First-principles data

Task: estimate the r2SCAN result for gallium-site magnesium in β-Ga2O3 in C2/m (charge -1, on the Ga site with 6 O at 1.94 to 2.07 Å) (remark: such values missed their lab check, which had only other elements).
Answer: initial-state Ga 2p binding-energy shift from the perfect crystal (mean over 2 atoms 3.0 Å from the defect's centre) -0.50 eV, initial-state Ga 2p binding-energy shift from the perfect crystal (mean over 2 atoms 3.1 Å from the defect's centre) -0.44 eV, initial-state Ga 2p binding-energy shift from the perfect crystal (mean over 4 atoms 3.3 Å from the defect's centre, the lower in value of 2 sorts there) -0.46 eV and initial-state Ga 2p binding-energy shift from the perfect crystal (one atom 3.3 Å from the defect's centre, the higher in value of 2 sorts there) -0.38 eV

Q: What does r2SCAN give for nitrogen-site fluorine complexed with nitrogen-site fluorine in GaN (charge +2) (remark: such values missed their lab check, which had only other elements)?
A: The initial-state Ga 2p binding-energy shift from the perfect crystal (one atom 3.8 Å from the defect's centre) is 1.28 eV.

Task: estimate the r2SCAN result for gallium-site zirconium in ZnGaInO4 in P2/m (Ga and Zn ordered in rows, charge +1) (remark: such values missed their lab check, which had only other elements).
Answer: initial-state Ga 2p binding-energy shift from the perfect crystal (one atom 3.2 Å from the defect's centre) 0.53 eV, initial-state Zn 2p binding-energy shift from the perfect crystal (mean over 2 atoms 3.3 Å from the defect's centre) 0.52 eV, initial-state Ga 2p binding-energy shift from the perfect crystal (mean over 2 atoms 3.4 Å from the defect's centre) 0.35 eV, initial-state Zn 2p binding-energy shift from the perfect crystal (mean over 4 atoms 3.4 Å from the defect's centre) 0.40 eV and initial-state In 3d binding-energy shift from the perfect crystal (one atom 3.7 Å from the defect's centre) 0.32 eV

Q: What does r2SCAN give for arsenic-site oxygen complexed with arsenic-site silicon in GaAs (charge 0) (remark: such values missed their lab check, which had only other elements; one k-point can split like atoms by about 0.3 eV)?
A: The initial-state Ga 2p binding-energy shift from the perfect crystal (one atom 1.9 Å from the defect's centre) is 0.16 eV, the initial-state Ga 2p binding-energy shift from the perfect crystal (mean over 2 atoms 2.8 Å from the defect's centre) is 0.61 eV, the initial-state Ga 2p binding-energy shift from the perfect crystal (mean over 2 atoms 3.2 Å from the defect's centre) is -0.46 eV, the initial-state Ga 2p binding-energy shift from the perfect crystal (one atom 3.9 Å from the defect's centre) is 0.65 eV and the initial-state Ga 2p binding-energy shift from the perfect crystal (one atom 4.4 Å from the defect's centre) is -0.38 eV.